Simulation summary

crystal & symmetry & case & method & remark & isotropic ²⁰⁷Pb hyperfine coupling a [MHz] & b for ²⁰⁷Pb (A∥ = a + 2b) [MHz] \\
\hline
quartz (SiO$_2$) & P3$_2$21 & Pb$_\text{Si}$, charge -1, spin 1/2, about C1 symmetry, nucleus: Pb with 4 O at 2.10 to 2.18 Å, part of the defect and with the most spin & r2SCAN on HSE06 geometries & the isotropic part lacks core polarization & 32222 & 66.5 \\